Computed values

| formula | space group | case | method | remark | result |
|---|---|---|---|---|---|
| monoclinic Mn2Ni4Zn3 | C2/m, no. 12 | - | DFT (LDA) | - | D(E) averaged from about 0.2 eV below to about 0.2 eV above EF 0.519 states/eV per atom; spin polarization around the Fermi energy 10.89 %; maximum local spin moment 2.968 Bohr magnetons |
| tetragonal LaNi2BiAs | P4/nmm, no. 129 | - | v2-sregTM | doubtful | D(E) averaged from about 0.2 eV below to about 0.2 eV above EF 0.457 states/eV per atom |
| (110) tetragonal RhSn4 surface | I41/acd, no. 142 | 8.9 Å thick | r²SCAN+D3(BJ)-ATM | - | D(E) averaged from about 0.2 eV below to about 0.2 eV above EF 0.358 states/eV per atom |
| (100) monoclinic Ag2F5 surface | C2/c, no. 15 | 13.5 Å thick | DFT (PBEsol) | - | D(E) averaged from about 0.2 eV below to about 0.2 eV above EF 0.401 states/eV per atom |